Compound	Case	Method	Remark	Result
dehydrated amorphous SiO2 with strained, exposed Si sites and 1.4 free OH/nm²	surface O atom (bonded to 2 Si, and to Hf of the adsorbate; 2.4 Å below the adsorbate-free surface's top heavy atom) beside reacted Hf(OMe)4 (split into C3H9HfO3 (on O and Si) and CH3O (on Si)), surface coverage 0.69 nm⁻²	r2SCAN ΔSCF on r2SCAN+rVV10 geometries	its lab check passed, but had no case like this; one small patch, and a learned potential made the glass; the surface is metastable, as it has a lower form; other products may be lower	O 1s core-level binding energy (CLBE, from the surface's pre-adsorption vacuum level, aligned to one measured peak) 538.48 eV; ΔEB(O 1s) relative to the substrate line 0.31 eV; O 1s CLS in the initial-state approximation, relative to the substrate peak 0.73 eV; core-hole screening contribution to the O 1s BE shift relative to the substrate signal -0.42 eV
gas-phase ion-pair formation e⁻ + MoOCl(OMe) → MoCl(OMe)⁺ + O⁻ + e⁻	-	r2SCAN-D4//ωB97X-D3(BJ)	not checked against measurements	thermodynamic threshold (T = 0 K) 12.65 eV
bare Cu(111) surface	reaction Ru(tmm)(CO)3 → Ru(tmm)(CO)2* + CO* (Ru(tmm)(CO)3 = tricarbonyl(trimethylenemethane)ruthenium) at a full inhibitor layer of hexafluoroacetylacetone (enol) (bound by Hhfac → C5HO2F6* + ½ H2; 2.7 per nm²), less one molecule per cell,, A = 1.48 nm² per cell	r2SCAN+rVV10	not checked against measurements; the inhibitors move aside, over an unknown barrier	ΔE‡ relative to the separated reactants -0.90 eV; ΔE‡ (from the adsorbed state) 0.38 eV; TS energy on the inhibited surface relative to that on the uninhibited surface, each at its best site -0.14 eV; reaction energy to the adsorbed products, relative to the separated reactants -1.51 eV
amorphous In-Ga oxide (In:Ga = 3:1)	O atom (bonded to 3 In and 1 Ga; 2.95 Å from the defect) at an O vacancy (charge 0; the missing O was bonded to 2 In and 1 Ga; nearest metals Ga at 1.6 Å, In at 2.0 Å, In at 2.2 Å, Ga at 3.0 Å and In at 3.5 Å)	DFT (r2SCAN)	not checked against measurements; a learned potential made the glass; with the core hole its sign may differ	initial-state O 1s core-level binding energy shift relative to the O average in the defect-free film 0.66 eV; change in the atom's initial-state O 1s binding energy on introducing the defect -0.07 eV